* Be-substituted SiGe (F-43m, 1.56% Be occupancy on the Si site, 3.7×10²⁰ cm⁻³), non-SOC calculation, ordered alloy host at its undoped r2SCAN lattice constants, periodic neutral impurity array: TASK on r²SCAN geometries (remark: not checked against measurements) ΔE_V on doping (host-core aligned) 0.126 eV, Bloch spectral weight of the VB edge 93 %, proportion of the VBM wavefunction residing on Be 2.0 %, energy shift of the bottom of the conduction band on doping, with the cores of the host atoms lined up 0.050 eV, band-unfolding weight of the CBM state 99 %, atom-projected weight of Be at the conduction band edge E_C 0.2 %
* 2H-MoS2:Te (P63/mmc, 6.25% S-site substitution, [Te] = 2.3×10²¹ cm⁻³), layered bulk, neutral dopants in a periodic supercell, undoped r2SCAN+rVV10 lattice parameters, without SOC: r²SCAN on r²SCAN+rVV10 geometries (remark: not checked against measurements) ΔE_V on doping (host-core aligned) 0.057 eV, Bloch spectral weight of the VB edge 95 %, proportion of the VBM wavefunction residing on Te 1.2 %, energy shift of the bottom of the conduction band on doping, with the cores of the host atoms lined up -0.054 eV, band-unfolding weight of the CBM state 95 %, atom-projected weight of Te at the conduction band edge E_C 4.5 %
* 3C-SiC (F-43m) containing 3.0×10²¹ cm⁻³ of substitutional Ti_Si (6.25% of the Si sublattice), periodic dopants in the neutral charge state, lattice vectors of the r2SCAN-relaxed undoped host, spin-orbit effects omitted: LAK on r²SCAN geometries (remark: not checked against measurements) ΔE_V on doping (host-core aligned) -0.208 eV, Bloch spectral weight of the VB edge 93 %, proportion of the VBM wavefunction residing on Ti 4.7 %, energy shift of the bottom of the conduction band on doping, with the cores of the host atoms lined up -0.030 eV, band-unfolding weight of the CBM state 84 %, atom-projected weight of Ti at the conduction band edge E_C 13 %
* GaAlAs2:Si (P-4m2, [Si] = 6.8×10²⁰ cm⁻³, 6.25% of Ga sites), non-SOC calculation, ordered alloy host at its undoped r2SCAN lattice constants, periodic neutral impurity array: r²SCAN (remark: not checked against measurements) ΔE_V on doping (host-core aligned) -0.054 eV, Bloch spectral weight of the VB edge 99 %, proportion of the VBM wavefunction residing on Si 0.4 %, energy shift of the bottom of the conduction band on doping, with the cores of the host atoms lined up -0.112 eV, band-unfolding weight of the CBM state 95 %, atom-projected weight of Si at the conduction band edge E_C 4.8 %
* Al-substituted GaAs (F-43m, 3.12% Al occupancy on the Ga site, 6.9×10²⁰ cm⁻³), periodic dopants in the neutral charge state, lattice vectors of the r2SCAN-relaxed undoped host, spin-orbit effects omitted: HSE06 on r²SCAN geometries (remark: not checked against measurements) ΔE_V on doping (host-core aligned) -0.015 eV, Bloch spectral weight of the VB edge 100 %, proportion of the VBM wavefunction residing on Al 0.4 %, energy shift of the bottom of the conduction band on doping, with the cores of the host atoms lined up 0.026 eV, band-unfolding weight of the CBM state 98 %, atom-projected weight of Al at the conduction band edge E_C 0.5 %
* P42/mnm phase of SnO2 in which arsenic substitutes for 2.08% of the tin atoms (5.7×10²⁰ dopants per cm³), periodic dopants in the neutral charge state, lattice vectors of the r2SCAN-relaxed undoped host, spin-orbit effects omitted: r²SCAN (remark: not checked against measurements) ΔE_V on doping (host-core aligned) -0.002 eV, Bloch spectral weight of the VB edge 99 %, proportion of the VBM wavefunction residing on As 0.0 %, energy shift of the bottom of the conduction band on doping, with the cores of the host atoms lined up -0.180 eV, band-unfolding weight of the CBM state 94 %, atom-projected weight of As at the conduction band edge E_C 3.9 %
* SiGe (F-43m) with Be on 3.12% of the Ge sites (7.3×10²⁰ cm⁻³), ordered alloy, periodic array of neutral dopants, at the undoped r2SCAN lattice, no spin-orbit coupling: LAK on r²SCAN geometries (remark: not checked against measurements) ΔE_V on doping (host-core aligned) 0.186 eV, Bloch spectral weight of the VB edge 95 %, proportion of the VBM wavefunction residing on Be 3.5 %, energy shift of the bottom of the conduction band on doping, with the cores of the host atoms lined up 0.094 eV, band-unfolding weight of the CBM state 99 %, atom-projected weight of Be at the conduction band edge E_C 0.2 %
* InN:Se (P63mc, [Se] = 2.0×10²¹ cm⁻³, 6.25% of N sites), periodic dopants in the neutral charge state, lattice vectors of the r2SCAN-relaxed undoped host, spin-orbit effects omitted: HSE06 on r²SCAN geometries (remark: not checked against measurements) ΔE_V on doping (host-core aligned) -0.072 eV, Bloch spectral weight of the VB edge 94 %, proportion of the VBM wavefunction residing on Se 4.2 %, energy shift of the bottom of the conduction band on doping, with the cores of the host atoms lined up -0.200 eV, band-unfolding weight of the CBM state 94 %, atom-projected weight of Se at the conduction band edge E_C 1.5 %
* As-substituted 2H-MoS2 (P63/mmc, 1.56% of S replaced, N_As = 5.8×10²⁰ cm⁻³), layered bulk, neutral dopants in a periodic supercell, undoped r2SCAN+rVV10 lattice parameters, without SOC: HSE06 on r²SCAN+rVV10 geometries (remark: not checked against measurements) ΔE_V on doping (host-core aligned) 0.117 eV, Bloch spectral weight of the VB edge 97 %, proportion of the VBM wavefunction residing on As 1.7 %, energy shift of the bottom of the conduction band on doping, with the cores of the host atoms lined up 0.015 eV, band-unfolding weight of the CBM state 98 %, atom-projected weight of As at the conduction band edge E_C 0.2 %
* InAlP2 (P-4m2) with Be on 6.25% of the In sites (6.8×10²⁰ cm⁻³), ordered alloy, periodic array of neutral dopants, at the undoped r2SCAN lattice, no spin-orbit coupling: LAK on r²SCAN geometries (remark: not checked against measurements) ΔE_V on doping (host-core aligned) 0.054 eV, Bloch spectral weight of the VB edge 98 %, proportion of the VBM wavefunction residing on Be 0.6 %, energy shift of the bottom of the conduction band on doping, with the cores of the host atoms lined up 0.066 eV, band-unfolding weight of the CBM state 99 %, atom-projected weight of Be at the conduction band edge E_C 0.9 %
* InSb (F-43m) with Be on 6.25% of the In sites (9.0×10²⁰ cm⁻³), periodic array of neutral dopants, at the undoped r2SCAN+rVV10 lattice, no spin-orbit coupling: HSE06 on r²SCAN geometries (remark: not checked against measurements) ΔE_V on doping (host-core aligned) 0.082 eV, Bloch spectral weight of the VB edge 97 %, proportion of the VBM wavefunction residing on Be 0.7 %, energy shift of the bottom of the conduction band on doping, with the cores of the host atoms lined up 0.107 eV, band-unfolding weight of the CBM state 99 %, atom-projected weight of Be at the conduction band edge E_C 2.0 %
* Si3Ge:Bi (P-4m2, [Bi] = 3.8×10²⁰ cm⁻³, 1.04% of Si sites), ordered alloy, periodic neutral dopants, site beside 2 Si and 2 Ge, undoped r2SCAN lattice, site symmetry mm2, no SOC: TASK on r²SCAN geometries (remark: not checked against measurements; another form is close in energy, and other methods may prefer it) ΔE_V on doping (host-core aligned) -0.015 eV, Bloch spectral weight of the VB edge 99 %, proportion of the VBM wavefunction residing on Bi 1.4 %, energy shift of the bottom of the conduction band on doping, with the cores of the host atoms lined up -0.038 eV, band-unfolding weight of the CBM state 99 %, atom-projected weight of Bi at the conduction band edge E_C 0.9 %
* α-Ga2O3:W (R-3c) with W_Ga on 6.25% of Ga sites, 2.6×10²¹ cm⁻³, periodic dopants in the neutral charge state, lattice vectors of the r2SCAN-relaxed undoped host, spin-orbit effects omitted: TASK on r²SCAN geometries (remark: not checked against measurements) ΔE_V on doping (host-core aligned) -0.088 eV, Bloch spectral weight of the VB edge 94 %, proportion of the VBM wavefunction residing on W 0.3 %, VBM spin splitting (minority − majority) 0.019 eV, energy shift of the bottom of the conduction band on doping, with the cores of the host atoms lined up 0.154 eV, band-unfolding weight of the CBM state 95 %
* GaAlAs2 (P-4m2) with Zn on 6.25% of the Ga sites (6.8×10²⁰ cm⁻³), ordered alloy, periodic array of neutral dopants, at the undoped r2SCAN lattice, no spin-orbit coupling: TASK on r²SCAN geometries (remark: not checked against measurements) ΔE_V on doping (host-core aligned) 0.092 eV, Bloch spectral weight of the VB edge 97 %, proportion of the VBM wavefunction residing on Zn 2.4 %, energy shift of the bottom of the conduction band on doping, with the cores of the host atoms lined up 0.075 eV, band-unfolding weight of the CBM state 91 %, atom-projected weight of Zn at the conduction band edge E_C 0.4 %
* Si3Ge:Ga (P-4m2, [Ga] = 1.9×10²⁰ cm⁻³, 1.56% of Ge sites), non-SOC calculation, ordered alloy host at its undoped r2SCAN lattice constants, periodic neutral impurity array: LAK on r²SCAN geometries (remark: not checked against measurements) ΔE_V on doping (host-core aligned) 0.050 eV, Bloch spectral weight of the VB edge 92 %, proportion of the VBM wavefunction residing on Ga 2.3 %, energy shift of the bottom of the conduction band on doping, with the cores of the host atoms lined up 0.018 eV, band-unfolding weight of the CBM state 99 %, atom-projected weight of Ga at the conduction band edge E_C 0.4 %
* GaN:Hf (P6_3mc, N_Hf = 6.1×10²⁰ cm⁻³, substitutional on 1.39% of the Ga sublattice), periodic dopants in the neutral charge state, lattice vectors of the r2SCAN-relaxed undoped host, spin-orbit effects omitted: r²SCAN (remark: not checked against measurements) ΔE_V on doping (host-core aligned) -0.047 eV, Bloch spectral weight of the VB edge 97 %, proportion of the VBM wavefunction residing on Hf 0.2 %, energy shift of the bottom of the conduction band on doping, with the cores of the host atoms lined up -0.012 eV, band-unfolding weight of the CBM state 99 %, atom-projected weight of Hf at the conduction band edge E_C 0.4 %
* Ge-substituted cubic SrTiO3 (Pm-3m) ([Ge] = 1.0×10²¹ cm⁻³, 6.25% of Ti sites), periodic dopants in the neutral charge state, lattice vectors of the r2SCAN-relaxed undoped host, spin-orbit effects omitted: TASK on r²SCAN geometries (remark: not checked against measurements) ΔE_V on doping (host-core aligned) 0.012 eV, Bloch spectral weight of the VB edge 100 %, proportion of the VBM wavefunction residing on Ge 0.0 %, energy shift of the bottom of the conduction band on doping, with the cores of the host atoms lined up 0.033 eV, band-unfolding weight of the CBM state 79 %, atom-projected weight of Ge at the conduction band edge E_C 0.0 %
* α-Ga2O3 (R-3c) with F on 1.04% of the O sites (6.5×10²⁰ cm⁻³), periodic array of neutral dopants, at the undoped r2SCAN lattice, no spin-orbit coupling: LAK on r²SCAN geometries (remark: not checked against measurements) ΔE_V on doping (host-core aligned) -0.019 eV, Bloch spectral weight of the VB edge 97 %, proportion of the VBM wavefunction residing on F 0.0 %, energy shift of the bottom of the conduction band on doping, with the cores of the host atoms lined up -0.058 eV, band-unfolding weight of the CBM state 99 %, atom-projected weight of F at the conduction band edge E_C 0.3 %
* InGaZnO4 (R3m) with [H_O] = 4.9×10²⁰ cm⁻³ (1% of all O sites), Ga, Zn in separate layers, ordered array of neutral dopants, site adjacent to 1 Ga and 3 Zn atoms, undoped-host r2SCAN cell, SOC off: TASK on r²SCAN geometries (remark: not checked against measurements) ΔE_V on doping (host-core aligned) -0.031 eV, Bloch spectral weight of the VB edge 89 %, proportion of the VBM wavefunction residing on H 0.0 %, energy shift of the bottom of the conduction band on doping, with the cores of the host atoms lined up 0.023 eV, band-unfolding weight of the CBM state 98 %, atom-projected weight of H at the conduction band edge E_C 0.6 %
* AlN:Y (P63mc, [Y] = 1.3×10²¹ cm⁻³, 2.78% of Al sites), periodic dopants in the neutral charge state, lattice vectors of the r2SCAN-relaxed undoped host, spin-orbit effects omitted: HSE06 on r²SCAN geometries (remark: not checked against measurements) ΔE_V on doping (host-core aligned) -0.050 eV, Bloch spectral weight of the VB edge 97 %, proportion of the VBM wavefunction residing on Y 2.2 %, energy shift of the bottom of the conduction band on doping, with the cores of the host atoms lined up -0.044 eV, band-unfolding weight of the CBM state 96 %, atom-projected weight of Y at the conduction band edge E_C 2.9 %
* MgZnO2 (Pmc21) with F on 3.12% of the O sites (1.3×10²¹ cm⁻³), ordered alloy, periodic array of neutral dopants, site beside 2 Mg and 2 Zn, at the undoped r2SCAN lattice, site symmetry m, no spin-orbit coupling: HSE06 on r²SCAN geometries (remark: not checked against measurements; another form is close in energy, and other methods may prefer it) ΔE_V on doping (host-core aligned) -0.047 eV, Bloch spectral weight of the VB edge 90 %, proportion of the VBM wavefunction residing on F 0.0 %, energy shift of the bottom of the conduction band on doping, with the cores of the host atoms lined up -0.258 eV, band-unfolding weight of the CBM state 99 %, atom-projected weight of F at the conduction band edge E_C 1.1 %
* GaN:Hf (P63mc, [Hf] = 1.2×10²¹ cm⁻³, 2.78% of Ga sites), periodic dopants in the neutral charge state, lattice vectors of the r2SCAN-relaxed undoped host, spin-orbit effects omitted: HSE06 on r²SCAN geometries (remark: not checked against measurements) ΔE_V on doping (host-core aligned) -0.078 eV, Bloch spectral weight of the VB edge 92 %, proportion of the VBM wavefunction residing on Hf 0.4 %, energy shift of the bottom of the conduction band on doping, with the cores of the host atoms lined up -0.132 eV, band-unfolding weight of the CBM state 99 %, atom-projected weight of Hf at the conduction band edge E_C 0.7 %
* Zn2SnO4 (P4122) with Ce on 12.5% of the Zn sites (3.1×10²¹ cm⁻³), periodic array of neutral dopants, site beside 4 O, at the undoped r2SCAN lattice, no spin-orbit coupling: r²SCAN (remark: not checked against measurements) ΔE_V on doping (host-core aligned) -0.113 eV, Bloch spectral weight of the VB edge 85 %, proportion of the VBM wavefunction residing on Ce 0.6 %, VBM spin splitting (minority − majority) 0.000 eV, energy shift of the bottom of the conduction band on doping, with the cores of the host atoms lined up 0.064 eV, band-unfolding weight of the CBM state 84 %
* Os-substituted 2H-MoTe2 (P63/mmc, 4.17% of Mo replaced, N_Os = 5.4×10²⁰ cm⁻³), 3D bulk layered phase, charge-neutral ordered dopants, undoped r2SCAN+rVV10 cell, mm2 dopant site, no spin-orbit: LAK on r²SCAN+rVV10 geometries (remark: not checked against measurements) ΔE_V on doping (host-core aligned) -0.054 eV, Bloch spectral weight of the VB edge 91 %, proportion of the VBM wavefunction residing on Os 2.7 %, energy shift of the bottom of the conduction band on doping, with the cores of the host atoms lined up 0.002 eV, band-unfolding weight of the CBM state 76 %, atom-projected weight of Os at the conduction band edge E_C 4.6 %